With BEEF-vdW on rev-vdW-DF2 geometries, we obtain for an ordered monolayer of the amine C6H7N (R-NH2 → RNH2*, R = phenyl) on Cu(110) (clean surface) (remark: this kind of calculation missed its lab check) a molecular areal density of lowest energy per molecule (candidates 3.19, 3.72 and 4.46) of 3.19 molecules/nm². With ωB97X-D3(BJ), we obtain for the gas-phase reaction BBr2Cl + HCl → BBrCl2 + HBr an entropy of reaction at 298 K and 1 bar of 0.4 J/(mol K) and a zero-point energy correction to the reaction enthalpy of -0.3 kJ/mol.